DFT results

MgVO3 (Cmcm, #63) (+2.4% (100) biaxial strain, out-of-plane dimension fixed) was studied in CAM-B3LYP, where its highest spin moment of any atom equals 1.013 Bohr magnetons.
PdCo4 (I4/m) was studied in PBEsol, where its highest spin moment of any atom equals 1.690 Bohr magnetons.
Within r2SCAN, RbRuO3 (P2_1/c, #14) (remark: not the ground state; doubtful) is found to have a highest spin moment of any atom of 0.641 Bohr magnetons.
PbMn2F6 (P-31m, #162) (keeping the PbCo2F6 lattice) was studied in r2SCAN, where its highest spin moment of any atom equals 4.589 Bohr magnetons.
CaCoS2O8 (C2/m, #12) (120° spiral spin structure) was studied in HSEsol, where its highest spin moment of any atom equals 2.744 Bohr magnetons and its energy relative to the state initialized with parallel spins equals -1.715 meV per Co atom.
Within PBE+U, Ni3Fe2VO8 (R-3m, #166) is found to have a highest spin moment of any atom of 4.190 Bohr magnetons.
YUO4 (P4/mmm) (+2.4% biaxial strain in the (001) plane) was studied in rVV10+U, where its highest spin moment of any atom equals 1.243 Bohr magnetons, its E(ε) − E(0) equals 20.12 meV per atom and its average in-plane normal stress (+ tensile, − compressive) equals 9.783 GPa.
Within LDA, Ca2MnI6 (R-3, #148) is found to have a highest spin moment of any atom of 4.173 Bohr magnetons.
Na3CrBr6 (P-31c, #163) was studied in LDA, where its highest spin moment of any atom equals 3.256 Bohr magnetons.
Within LDA+U, HfVO4 (P-42_1m, #113) is found to have a highest spin moment of any atom of 1.002 Bohr magnetons.
Within PBEsol, Ca2LaRuO6 (P-1, #2) (remark: doubtful: differences from other cells or methods may come from unequal k-meshes, smearings or other settings) is found to have a highest spin moment of any atom of 1.502 Bohr magnetons.
Na2CoF6 (Fm-3m) was studied in r2SCAN, where its highest spin moment of any atom equals 3.458 Bohr magnetons.